DFT results

wurtzite AlN (P63mc), H on N's site, charge +2, no free-carrier scattering, 1e20 defects/cm³, averaged over directions by r2SCAN + T-matrix and Boltzmann transport (remark: this method missed its lab check on dopants that give free carriers; the defect's scattering is probably a little low) -> lattice thermal conductivity at 300 K (with only the defect's force-constant change) 167 W/(m K)